Calculated properties

SiC (space group P-6m2) was studied in r²SCAN (remark: doubtful: it includes the strain energy of another functional's geometry), where its enthalpy of formation equals 1.12 eV per atom. As measured, SiC (cubic, F-43m) has a formation enthalpy of -65 kJ/mol.
Within TPSS, Cd3SSe2 (space group Immm) (remark: doubtful: it includes the strain energy of another functional's geometry) is found to have an enthalpy of formation of -0.52 eV per atom.